DFT results

| Crystal | Symmetry | System | expt. | Theory | Remark | E<sub>form</sub> [eV] |
|---|---|---|---|---|---|---|
| orthorhombic Mo<sub>3</sub>S<sub>6</sub>Se<sub>2</sub>W | Pmm2, No. 25 | neutral S vacancy (next to 1 Mo and 2 W), 24-atom cell, chemical potentials of the pure elements | - | PET-MAD-S 1.6+D3(BJ) (machine-learned potential) | - | 3.65 |
| monoclinic Ba<sub>2</sub>Hg<sub>3</sub>O<sub>14</sub>Pd<sub>7</sub> | C2/m, No. 12 | neutral B interstitial defect, 26-atom cell, chemical potentials of the pure elements | - | GGA-PBE | - | -1.55 |
| trigonal Cd<sub>4</sub>Hg<sub>2</sub>STe<sub>5</sub> | P3m1, No. 156 | neutral antisite Hg on the Te sublattice (site 4 of 5), 36-atom cell, chemical potentials of the pure elements | - | MACE-MPA-0 (machine-learned potential) | - | 1.91 |
| monoclinic Ge<sub>2</sub>Si<sub>5</sub> | Cm, No. 8 | neutral Ge vacancy (site 4 of 4), Si-rich case, periodic cell with 42 atoms | - | MACE-MPA-0 (machine-learned potential) | doubtful | 2.67 |
| trigonal CN<sub>2</sub>Zr<sub>3</sub> | P-3m1, No. 164 | neutral N vacancy, 24-atom cell, chemical potentials of the pure elements | - | r2SCAN+rVV10 | doubtful: it includes the strain energy of another functional's geometry | 3.88 |
| orthorhombic MoN<sub>3</sub>W<sub>2</sub> | Amm2, No. 38 | neutral antisite Mo on the W sublattice (site 2 of 2), 30-atom cell, chemical potentials of the pure elements | - | r²SCAN | - | -0.62 |
| monoclinic PtS<sub>2</sub>Se<sub>2</sub>Sn | Pm, No. 6 | neutral antisite Pt on the Se sublattice (next to 2 Pt and 1 Sn), 24-atom cell, chemical potentials of the pure elements | - | optB88-vdW | doubtful: it includes the strain energy of another functional's geometry | 1.22 |
| rhombohedral CaSi<sub>8</sub>Sr<sub>3</sub> | R32, No. 155 | neutral Si vacancy (site 2 of 2), 24-atom cell, chemical potentials of the pure elements | - | GGA-PBE | - | 0.97 |
| trigonal C<sub>3</sub>Ge<sub>2</sub>Pb | P3m1, No. 156 | neutral antisite Pb on the Ge sublattice (site 2 of 2), 24-atom cell, chemical potentials of the pure elements | - | r²SCAN | - | 1.73 |
| WSSe | P-6m2 | neutral W vacancy (next to 6 Se), 24-atom cell, from the pure elements | - | LDA | doubtful: it includes the strain energy of another functional's geometry | 4.93 |
| cubic Ni<sub>2</sub>Si (dinickel silicide) | Fm-3m, No. 225 | neutral Si self-interstitial, Ni-rich case, periodic cell with 24 atoms | - | RPBE | doubtful: it includes the strain energy of another functional's geometry | 1.34 |
| orthorhombic Hf<sub>2</sub>O<sub>8</sub>SnZr | Pmmm, No. 47 | neutral Hf vacancy (site 2 of 2), 24-atom cell, chemical potentials of the pure elements | - | GGA-PBEsol | - | 17.97 |
| Ga4TeSe2S | P3m1 | neutral S interstitial, 32-atom cell, from the pure elements | - | PBE+D3 | doubtful: it includes the strain energy of another functional's geometry | 0.70 |
| CuPt-ordered Ga2PAs | R3m | neutral As-on-Ga antisite (next to 3 As and 1 P), 28-atom cell, from the pure elements | - | PET-OMat-S+D3(BJ) (machine-learned potential) | - | 2.22 |
| rhombohedral AlGaO<sub>3</sub> | R-3, No. 148 | neutral Ga vacancy, 40-atom cell, chemical potentials of the pure elements | - | GGA-PBE | doubtful: it includes the strain energy of another functional's geometry | 8.61 |
| spinel Cr<sub>2</sub>CuSe<sub>4</sub> | - | neutral N interstitial defect, 28-atom cell, chemical potentials of the pure elements | - | LDA | - | 1.61 |
| HfZrN | Pmn21 | neutral Zr vacancy, 24-atom cell, from the pure elements | - | GGA-PBEsol | - | 4.13 |
| cubic indium digermanate | - | neutral Cu interstitial defect, 44-atom cell, chemical potentials of the pure elements | - | GGA-PBE | - | 3.76 |
| α-ZrSi | Pnma | neutral Zr vacancy, 32-atom cell, Zr-rich | - | LAK | doubtful: it includes the strain energy of another functional's geometry | 3.96 |
| rhombohedral MgSb<sub>2</sub>Sn | R3m, No. 160 | neutral Cu interstitial defect, 28-atom cell, chemical potentials of the pure elements | - | SevenNet-l3i5 (machine-learned potential) | - | 0.33 |
| diamond-cubic Ge | Fd-3m | neutral Ge vacancy, 32-atom cell, from the pure elements | Ge (Fd-3m): vacancy formation energy 192.9 kJ/mol, or 1.999 eV | GGA-PBEsol | - | 2.49 |
| LiCrO2 | C2/m | neutral Li vacancy, 32-atom cell, from the pure elements | - | GGA-PBE | - | 2.73 |
| trigonal C<sub>2</sub>SiTi | P3m1, No. 156 | neutral antisite Ti on the Si sublattice (site 2 of 2), 32-atom supercell, -1.5% in-plane biaxial strain, (0001)-oriented in the ordered crystal's frame, pure-element reservoirs | - | r²SCAN | doubtful: it includes the strain energy of another functional's geometry | 0.39 |
| trigonal C<sub>2</sub>SiTa | P3m1, No. 156 | neutral antisite Si on the Ta sublattice (site 1 of 3), 36-atom cell, chemical potentials of the pure elements | - | MACE-MPA-0 (machine-learned potential) | - | 0.33 |